Calculations on the (11-20) surface of SrHfP2 in R3m (7.6 Å film) with HISS (remark: doubtful: it includes the strain energy of another functional's geometry) yield a specific surface energy of 0.98 J/m².

Calculations on a P-on-S substitution (PS) (site 2 of 4) in a sheet of TaMo3S4Se4 (site fraction 1/12) with vdW-DF-C09 (remark: doubtful) yield an E_vac − E_F of 5.58 eV.

Calculations on Ru substituting for Lu in LuVO4 in C2/c (1 in 4) with HSE06 yield a substitution energy E_sub of 9.26 eV.

With rev-vdW-DF2, we obtain for W3S2Te4 in P-6m2, No. 187 a computed bandgap energy of 0.00 eV.

Calculations on the (101) surface plane of Fe2Al in I4/mmm, No. 139 (film thickness 13.6 Å) with r2SCAN yield a mean nearest-neighbor separation of 2.478 angstrom, a film thickness measured between the outermost atomic centers of 12.99 angstrom and a shortest interatomic distance of 2.393 angstrom.

With PBEsol, we obtain for the (11-20) surface plane of CoNiCuAl2 in P3m1, No. 156 (film thickness 5.9 Å) a specific surface energy of 1.82 J/m².

With r²SCAN+rVV10, we obtain for ZrSnMoSe6 in P-31c, No. 163 (remark: doubtful: it includes the strain energy of another functional's geometry) a mixing energy relative to ZrSn2Se6 and ZrMo2Se6 in the P-31c structure of 29.61 meV/atom.

Calculations on MnFeCo2Ni4 in P4/mmm, No. 123 with MS0 yield a near-Fermi-level density of states (DOS, window half-width ≈ 0.4 eV) of 0.574 states/eV per atom, a spin polarisation near the Fermi level of -22.65 % and a largest local spin magnetic moment μ_spin of 3.375 μB.

With HSE12, we obtain for the (100) surface plane of CaAuIn in Pnma, No. 62 (film thickness 10.9 Å) an E_vac − E_F of 2.76 eV.

With r2SCAN, we obtain for an As-on-N substitution (As_N) (site 4 of 5) in Nb4V2CN5 in P3m1, No. 156 (site fraction 1/20) a near-Fermi-level density of states (DOS, window half-width ≈ 0.4 eV) of 0.368 states/eV per atom.

With rev-vdW-DF2, we obtain for a Bi-on-Sn substitution (BiSn) in Sr2Rh3Sn in R-3m, No. 166 (site fraction 1/4) a near-Fermi-level density of states (DOS, window half-width ≈ 0.4 eV) of 0.749 states/eV per atom.

Calculations on a (100) film of ScZrIn (thickness ≈ 8 Å, Tl substituted for the outermost In) with r2SCAN yield a near-Fermi-level density of states (DOS, window half-width ≈ 0.2 eV) of 1.008 states/eV per atom.